| Compound | Space group | System | Method | Remark | Result |
|---|---|---|---|---|---|
| CoNiB2 | Pmn21 | (100) surface, thickness t = 5.9 Å | r2SCAN+rVV10 | - | total density of states (TDOS) at EF 0.576 states/eV per atom |
| ordered W0.5Mo0.5Te2 | Pmn21 | sheet, 4 ML | DFT (LDA) | - | total density of states (TDOS) at EF 0.204 states/eV per atom |
| delta′-Ti2N | - | (110) surface, thickness t = 10.2 Å | DFT-r2SCAN | - | total density of states (TDOS) at EF 0.669 states/eV per atom |
| 2H-VTe2 | - | sheet, 4 ML | DFT (LDA) | - | total density of states (TDOS) at EF 0.454 states/eV per atom; spin polarisation of the electronic states near the Fermi level -26.52 %; largest local magnetic moment (spin contribution) 0.807 μB |
| W2NbS4Se2 | Cm | - | r2SCAN+D3(BJ)+SOC | - | total density of states (TDOS) at EF 0.312 states/eV per atom |
| fcc Co | - | (001) surface, thickness t = 14.1 Å | DFT-PBE | - | total density of states (TDOS) at EF 1.200 states/eV per atom; spin polarisation of the electronic states near the Fermi level -76.26 %; largest local magnetic moment (spin contribution) 1.923 μB |
| fluorite-type CoSi2 | Fm-3m | - | AM05 | - | total density of states (TDOS) at EF 0.349 states/eV per atom; mean magnitude of the group velocity on the Fermi surface 7.459 10⁵ m/s |
| Co2NiSi6 | I4/mmm | - | DFT-r2SCAN | - | total density of states (TDOS) at EF 0.221 states/eV per atom |
| CoFe | - | (110) film, thickness ~12 Å, Ti replacing the outermost Fe atoms | DFT-r2SCAN | doubtful | total density of states (TDOS) at EF 0.390 states/eV per atom; spin polarisation of the electronic states near the Fermi level 4.63 %; largest local magnetic moment (spin contribution) 3.103 μB |
| PdAg2 | Immm | (001) surface, 17.3 Å film | DFT-PBE | - | total density of states (TDOS) at EF 0.281 states/eV per atom |
| rock-salt AlAs | Fm-3m | - | optB88-vdW | - | total density of states (TDOS) at EF 0.389 states/eV per atom; mean magnitude of the group velocity on the Fermi surface 7.019 10⁵ m/s |
| ordered Ta0.5Nb0.5Se4 | P422 | (110) surface, thickness t = 8.3 Å | r2SCAN+D3(BJ)-ATM | doubtful | total density of states (TDOS) at EF 0.423 states/eV per atom |
| SbGaSe2Te | R3m | sheet, 3 ML | DFT-PBE | - | total density of states (TDOS) at EF 0.142 states/eV per atom |
| SnCuO2 | P4mm | sheet, 1L | DFT (LDA) | doubtful | total density of states (TDOS) at EF 0.247 states/eV per atom |
| TiPS3 | R-3 | sheet, 2 ML | optB86b-vdW | doubtful | total density of states (TDOS) at EF 0.534 states/eV per atom; spin polarisation of the electronic states near the Fermi level 24.19 %; largest local magnetic moment (spin contribution) 0.547 μB |
| Ni | - | (311) surface, thickness t = 9.4 Å | DFT-PBEsol | - | total density of states (TDOS) at EF 1.584 states/eV per atom; spin polarisation of the electronic states near the Fermi level -80.44 %; largest local magnetic moment (spin contribution) 0.767 μB |
| TaMo | Cmmm | (100) surface, thickness t = 8.1 Å | DFT-r2SCAN | doubtful | total density of states (TDOS) at EF 1.148 states/eV per atom |
| Cu4Al | R-3m | (0001) surface, 10.4 Å film | revPBE | doubtful | total density of states (TDOS) at EF 0.332 states/eV per atom |
| WGeSi | - | (110) film, thickness ~14 Å, Ti replacing the outermost Ge atoms | DFT-PBE | - | total density of states (TDOS) at EF 0.708 states/eV per atom; spin polarisation of the electronic states near the Fermi level -27.98 %; largest local magnetic moment (spin contribution) 0.307 μB |
| BaSi | Cmcm | - | DFT (LDA) | - | total density of states (TDOS) at EF 0.390 states/eV per atom |
| AgSi4 | Fmmm | (100) surface, thickness t = 4.9 Å | vdW-DF-cx | - | total density of states (TDOS) at EF 0.224 states/eV per atom |
| VSeTe | P-3m1 | sheet, 2 layers | DFT (LDA) | - | total density of states (TDOS) at EF 0.744 states/eV per atom; spin polarisation of the electronic states near the Fermi level 10.73 %; largest local magnetic moment (spin contribution) 0.540 μB |
| Mn3Pt | P63/mmc | - | DFT (LDA) | - | total density of states (TDOS) at EF 0.484 states/eV per atom |
| RuCuAl2 | P4/mmm | (110) surface, thickness t = 4.3 Å | DFT-PBE | doubtful | total density of states (TDOS) at EF 0.592 states/eV per atom |
| 1T-TiSSe | P3m1 | sheet, 5 layers | rVV10 | - | total density of states (TDOS) at EF 0.232 states/eV per atom |
| Ti2NiSn | Ama2 | (100) surface, 6.8 Å film | DFT-PBEsol | doubtful | total density of states (TDOS) at EF 1.262 states/eV per atom |
| orthorhombic NiSi | Pnma | - | PW91 | - | total density of states (TDOS) at EF 0.261 states/eV per atom |
| TaSe2 | P63/mmc | sheet, 3 ML | DFT-PBE | - | total density of states (TDOS) at EF 0.904 states/eV per atom |
| MgTiAgTl | - | (110) film, thickness ~10 Å, Pb replacing the outermost Tl atoms | DFT-PBE | doubtful | total density of states (TDOS) at EF 0.762 states/eV per atom |
| FeNbSe4 | Cm | sheet, 1L | r2SCAN+rVV10 | - | total density of states (TDOS) at EF 0.234 states/eV per atom |
| Ti3Ag | Pm-3m | (111) surface, 9.3 Å film | DFT-r2SCAN | - | total density of states (TDOS) at EF 1.757 states/eV per atom |
| YCl | R-3m | sheet, 3 ML | PBE+D3(BJ) | - | total density of states (TDOS) at EF 2.074 states/eV per atom |